Relaxed structures from a DFT study of B on Si's site next to O on N's site in Si2N2O (Cmc21)

They can include metastable forms, forms that only their symmetry keeps from distorting, and reference structures, such as a clean host or a free molecule. Many lattices were held, and may come from another functional. Learned potentials proposed many of the starting structures, and made any amorphous part.

A supercell with the defect (1 B, 31 N, 17 O and 31 Si atoms), relaxed in r2SCAN:
80
Lattice="8.8847 5.501 0 4.4423 -8.2515 4.8559 4.4423 2.7505 -9.7118" pbc="T T T"
O 10.711 4.96 -8.863
Si 11.758 1.97 -7.358
Si 7.287 -0.833 -7.297
Si 6.015 1.925 -7.274
Si 10.438 4.716 -7.266
O 4.444 1.598 -7.016
O 8.882 4.339 -7.032
N 10.819 0.723 -6.58
N 11.39 3.469 -6.57
N 6.93 0.674 -6.523
N 6.397 3.424 -6.503
N 15.276 3.417 -6.528
N 10.821 6.21 -6.506
Si 6.011 -1.93 -4.859
Si 11.749 -1.909 -4.865
Si 10.461 0.843 -4.892
Si 16.201 0.834 -4.854
Si 11.754 3.588 -4.881
Si 7.316 0.82 -4.848
Si 6.036 3.553 -4.816
Si 10.463 6.348 -4.832
O 8.889 -4.326 -4.628
O 13.317 -1.546 -4.638
O 8.89 1.155 -4.633
O 13.325 3.915 -4.628
N 6.368 -3.443 -4.102
N 11.389 -3.421 -4.096
N 6.947 -0.696 -4.106
N 10.82 -0.668 -4.12
N 15.841 -0.672 -4.081
N 11.383 2.078 -4.122
N 10.831 4.824 -4.106
N 6.416 2.048 -4.038
Si 5.986 -3.599 -2.431
Si 11.751 -3.577 -2.417
Si 7.315 -0.871 -2.439
Si 10.445 -0.839 -2.445
Si 16.204 -0.813 -2.407
Si 11.732 1.912 -2.438
Si 10.476 4.682 -2.429
Si 6.095 1.868 -2.333
O 8.886 -1.248 -2.209
O 13.3 1.547 -2.187
O 8.906 4.367 -2.161
O 4.491 1.597 -2.123
N 6.949 -4.806 -1.664
N 6.338 -2.081 -1.699
N 11.398 -2.06 -1.672
N 1.976 0.687 -1.671
N 10.77 0.684 -1.689
N 11.389 3.428 -1.679
N 7.021 0.603 -1.593
N 6.441 3.401 -1.614
B 7.557 0.409 -0.204
Si 7.333 -4.661 0.007
Si 2.836 -1.936 0.003
Si 5.991 -1.91 -0.027
Si 11.759 -1.923 0.009
Si 1.579 0.837 -0.003
Si 10.362 0.806 -0.015
Si 6.004 3.616 0.028
O 8.744 1.002 0.188
O 8.906 -4.353 0.265
O 4.415 -1.641 0.276
O 13.33 -1.579 0.273
N 6.405 -3.41 0.738
N 10.81 -0.689 0.746
N 6.965 -0.637 0.651
N 6.974 -6.176 0.768
N 11.403 -3.442 0.773
N 1.934 -0.674 0.76
N 11.268 2.067 0.754
Si 7.362 -6.321 2.441
Si 6.014 -3.56 2.404
Si 10.452 -0.837 2.422
Si 11.771 -3.592 2.45
O 4.432 -3.892 2.612
O 8.873 -1.141 2.648
N 6.942 -4.805 3.173
N 11.367 -2.082 3.19

A supercell with the defect (1 B, 31 N, 17 O and 31 Si atoms), relaxed in HSE06:
80
Lattice="8.8847 5.501 0 4.4423 -8.2515 4.8559 4.4423 2.7505 -9.7118" pbc="T T T"
O 10.727 4.967 -8.856
Si 11.757 1.972 -7.358
Si 7.286 -0.831 -7.296
Si 6.017 1.927 -7.273
Si 10.44 4.72 -7.264
O 4.444 1.617 -7.029
O 8.882 4.359 -7.044
N 10.831 0.719 -6.575
N 11.377 3.464 -6.566
N 6.918 0.671 -6.518
N 6.409 3.42 -6.497
N 15.288 3.414 -6.523
N 10.833 6.207 -6.5
Si 6.012 -1.932 -4.858
Si 11.747 -1.911 -4.863
Si 10.463 0.841 -4.891
Si 16.199 0.832 -4.852
Si 11.751 3.585 -4.88
Si 7.313 0.818 -4.847
Si 6.038 3.551 -4.815
Si 10.465 6.346 -4.829
O 8.889 -4.347 -4.638
O 13.317 -1.568 -4.647
O 8.889 1.134 -4.645
O 13.324 3.894 -4.64
N 6.381 -3.439 -4.098
N 11.376 -3.418 -4.091
N 6.932 -0.691 -4.1
N 10.833 -0.664 -4.115
N 15.827 -0.666 -4.075
N 11.368 2.082 -4.117
N 10.843 4.827 -4.101
N 6.429 2.052 -4.033
Si 5.987 -3.597 -2.43
Si 11.748 -3.575 -2.415
Si 7.313 -0.869 -2.438
Si 10.447 -0.837 -2.444
Si 16.201 -0.81 -2.405
Si 11.728 1.914 -2.437
Si 10.478 4.684 -2.427
Si 6.098 1.87 -2.332
O 8.886 -1.23 -2.223
O 13.3 1.566 -2.201
O 8.905 4.385 -2.174
O 4.492 1.615 -2.135
N 6.936 -4.809 -1.658
N 6.35 -2.085 -1.694
N 11.386 -2.064 -1.666
N 1.988 0.683 -1.666
N 10.781 0.681 -1.684
N 11.377 3.424 -1.674
N 7.011 0.6 -1.588
N 6.453 3.399 -1.608
B 7.554 0.404 -0.204
Si 7.33 -4.663 0.009
Si 2.835 -1.939 0.004
Si 5.995 -1.911 -0.026
Si 11.756 -1.925 0.011
Si 1.582 0.834 -0.002
Si 10.365 0.804 -0.014
Si 6.006 3.614 0.031
O 8.747 0.985 0.176
O 8.906 -4.372 0.254
O 4.417 -1.658 0.265
O 13.329 -1.598 0.263
N 6.416 -3.406 0.743
N 6.959 -0.635 0.654
N 6.962 -6.172 0.774
N 11.39 -3.438 0.779
N 1.947 -0.671 0.765
N 10.822 -0.684 0.752
N 11.259 2.07 0.759
Si 7.36 -6.319 2.443
Si 6.015 -3.558 2.406
Si 10.454 -0.834 2.424
Si 11.768 -3.59 2.452
O 4.432 -3.874 2.602
O 8.874 -1.122 2.637
N 6.931 -4.808 3.178
N 11.356 -2.085 3.195

A supercell with the defect (1 B, 31 N, 17 O and 31 Si atoms), relaxed in PBEsol:
80
Lattice="8.8847 5.501 0 4.4423 -8.2515 4.8559 4.4423 2.7505 -9.7118" pbc="T T T"
O 10.718 4.939 -8.884
Si 11.761 1.963 -7.361
Si 7.289 -0.839 -7.301
Si 6.012 1.92 -7.276
Si 10.441 4.707 -7.275
O 4.446 1.562 -6.993
O 8.887 4.302 -7.027
N 10.802 0.726 -6.587
N 11.411 3.47 -6.577
N 6.949 0.676 -6.531
N 6.385 3.427 -6.51
N 15.258 3.419 -6.535
N 10.804 6.212 -6.519
Si 6.007 -1.924 -4.859
Si 11.756 -1.904 -4.867
Si 7.324 0.825 -4.851
Si 10.459 0.85 -4.894
Si 16.203 0.839 -4.856
Si 11.761 3.594 -4.883
Si 6.035 3.558 -4.819
Si 10.458 6.354 -4.837
O 8.886 -4.287 -4.608
O 13.322 -1.522 -4.613
O 8.892 1.193 -4.611
O 13.326 3.955 -4.604
N 6.348 -3.447 -4.11
N 11.402 -3.423 -4.104
N 6.967 -0.698 -4.111
N 10.806 -0.67 -4.128
N 15.861 -0.678 -4.09
N 11.403 2.076 -4.129
N 10.813 4.822 -4.116
N 6.401 2.045 -4.046
Si 5.98 -3.604 -2.432
Si 11.757 -3.583 -2.421
Si 7.32 -0.873 -2.436
Si 10.44 -0.844 -2.447
Si 16.21 -0.818 -2.409
Si 11.737 1.906 -2.44
Si 10.472 4.678 -2.433
Si 6.091 1.861 -2.338
O 8.886 -1.281 -2.188
O 13.3 1.51 -2.164
O 4.49 1.564 -2.106
O 8.907 4.331 -2.139
N 6.968 -4.802 -1.673
N 6.318 -2.076 -1.706
N 11.417 -2.056 -1.681
N 1.959 0.692 -1.681
N 10.751 0.688 -1.698
N 11.408 3.431 -1.688
N 7.032 0.608 -1.594
N 6.424 3.403 -1.626
B 7.55 0.426 -0.198
Si 7.34 -4.654 0.004
Si 2.836 -1.931 0
Si 5.983 -1.902 -0.028
Si 11.764 -1.916 0.006
Si 1.572 0.845 -0.007
Si 10.349 0.813 -0.018
Si 6.006 3.616 0.024
O 8.733 1.027 0.205
O 8.909 -4.317 0.286
O 4.411 -1.614 0.303
O 13.33 -1.542 0.292
N 6.968 -0.631 0.647
N 6.393 -3.41 0.73
N 10.793 -0.69 0.737
N 11.272 2.067 0.747
N 6.991 -6.178 0.757
N 11.423 -3.444 0.764
N 1.914 -0.674 0.751
Si 7.366 -6.326 2.437
Si 6.01 -3.565 2.401
Si 11.776 -3.598 2.447
Si 10.446 -0.843 2.419
O 4.431 -3.929 2.624
O 8.87 -1.181 2.663
N 6.96 -4.801 3.165
N 11.382 -2.08 3.182

A supercell with the defect (1 B, 31 N, 17 O and 31 Si atoms), relaxed in RPBE:
80
Lattice="8.8847 5.501 0 4.4423 -8.2515 4.8559 4.4423 2.7505 -9.7118" pbc="T T T"
O 10.671 4.941 -8.891
Si 7.294 -0.848 -7.302
Si 6.005 1.91 -7.277
Si 10.43 4.699 -7.274
O 4.445 1.507 -6.977
O 8.885 4.249 -7.001
N 10.777 0.729 -6.596
N 11.436 3.476 -6.587
N 6.975 0.681 -6.54
N 6.355 3.432 -6.519
N 15.231 3.422 -6.544
N 10.777 6.217 -6.526
Si 6.001 -1.916 -4.861
Si 11.761 -1.891 -4.87
Si 7.33 0.834 -4.852
Si 16.211 0.849 -4.857
Si 10.452 0.859 -4.896
Si 11.768 3.603 -4.885
Si 6.028 3.567 -4.819
Si 10.453 6.362 -4.837
O 8.887 -4.234 -4.592
O 13.317 -1.451 -4.604
O 8.892 1.25 -4.596
O 13.327 4.007 -4.589
N 11.432 -3.426 -4.114
N 6.996 -0.704 -4.123
N 10.774 -0.676 -4.138
N 15.887 -0.682 -4.098
N 6.375 2.04 -4.054
N 15.206 2.048 -4.119
N 11.432 2.07 -4.139
N 10.788 4.816 -4.125
Si 5.975 -3.615 -2.433
Si 11.763 -3.592 -2.421
Si 7.327 -0.886 -2.44
Si 10.434 -0.854 -2.448
Si 16.216 -0.828 -2.41
Si 11.744 1.896 -2.442
Si 10.466 4.667 -2.434
Si 6.085 1.852 -2.338
O 8.888 -1.333 -2.171
O 4.489 1.513 -2.087
O 13.301 1.459 -2.147
O 8.908 4.277 -2.121
N 6.995 -4.797 -1.682
N 6.293 -2.073 -1.717
N 11.444 -2.051 -1.69
N 1.933 0.695 -1.69
N 10.728 0.691 -1.708
N 11.435 3.435 -1.697
N 7.056 0.608 -1.606
N 6.399 3.406 -1.632
B 7.567 0.429 -0.204
Si 7.347 -4.645 0.003
Si 2.841 -1.92 -0.002
Si 5.977 -1.894 -0.031
Si 11.773 -1.907 0.005
Si 10.347 0.82 -0.02
Si 1.567 0.855 -0.008
Si 5.994 3.632 0.024
O 8.731 1.07 0.219
O 8.91 -4.264 0.306
O 4.411 -1.559 0.317
O 13.332 -1.492 0.311
N 6.989 -0.637 0.639
N 7.018 -6.184 0.748
N 6.366 -3.416 0.72
N 1.888 -0.677 0.742
N 10.771 -0.696 0.729
N 11.295 2.065 0.739
N 11.45 -3.449 0.755
Si 7.324 -0.796 2.35
Si 7.373 -6.336 2.436
Si 6.003 -3.574 2.399
Si 11.783 -3.608 2.447
Si 10.44 -0.853 2.417
O 4.431 -3.981 2.641
O 8.869 -1.232 2.676
N 6.983 -4.798 3.155
N 11.408 -2.076 3.173
